Calculated properties

crystal	case	functional	remark	shortest bond length O-Al [Å]	longest bond length O-Al [Å]	bond length O-Al (to the adsorbate) [Å]
hydroxylated α-Al2O3 (0001) facet with bridge-bonded OH at a surface concentration of 15.3/nm²	surface O atom (bonded to 2 Al, and to Al of the adsorbate; level with the adsorbate-free surface's top heavy atom) beside the adsorbed product of the step O-AlMe(OiPr)* + H2O → O-Al(OH)(OiPr)* + CH4 (earlier: AlMe2(OiPr) monomer binds at O-H and loses Me as CH4), surface coverage 0.73 nm⁻²	r²SCAN+rVV10	the product may have lower forms	1.80	1.87	1.75